Within HSE06@PBE, Ge2SbAsTe5 (P3m1) (+0.8% biaxial strain in the (0001) plane) (remark: doubtful: the step to a band edge, which was taken from another method's bands, may not hold here) is found to have a computed E_gap of 0.4 eV. AlB5P6 (Amm2) was studied in r2SCAN+rVV10, where its computed E_gap equals 0.0 eV. kalsilite (KAlSiO4) (P6_3) (biaxially strained by -2% in the (11-20) plane) was studied in PBEsol, where its computed E_gap equals 4.5 eV. Within PBE+D3(BJ), Al4Te2SeS (P3m1) (+1.6% biaxial strain in the (0001) plane, other dimensions held) is found to have a computed E_gap of 0.9 eV. Within r2SCAN, ZrCuSiAs (P4/nmm) (biaxially strained by +2% in the (001) plane) is found to have a computed E_gap of 0.0 eV. YScGaN3 (P3m1) was studied in GW (G₀W₀@PBE), where its computed E_gap equals 1.5 eV. Within vdW-DF-C09, Hf2Zr2C3N (R-3m) is found to have a computed E_gap of 0.0 eV. Within AM05, MgTiO3 (Cm) is found to have a computed E_gap of 2.6 eV. In experiments on MgTiO3 (R-3), the band gap is 3.7 eV (298 K). 2H-SiC (P63mc) was studied in PBEsol, where its computed E_gap equals 2.1 eV. When SiC (P63mc) is measured, the band gap is 3.33 eV (2H, indirect, exciton gap). Within rev-vdW-DF2, Al3P5N8 (Pmm2) is found to have a computed E_gap of 0.0 eV. CdHgSSe (P3m1) (uniaxial [11-20] strain of +1.5%) was studied in PBE, where its computed E_gap equals 0.0 eV. Within PBEsol, Na6CSe (Pmmm) is found to have a computed E_gap of 0.0 eV. Within PBE, SnZnO2 (P-6m2) (fixed CuZnO2 cell) is found to have a computed E_gap of 0.0 eV. Within HSEsol, Na3LiAl4O8 (C2) (fixed LiCu3Al4O8 cell) is found to have a computed E_gap of 5.8 eV. cubic perovskite CaTiO3 was studied in PBEsol+U, where its computed E_gap equals 2.2 eV. In experiments on CaTiO3 (Pnma), the band gap is 3.62 eV. Within PBEsol, Al2B2N3Sb (Amm2) (under 2 GPa) is found to have a computed E_gap of 0.0 eV.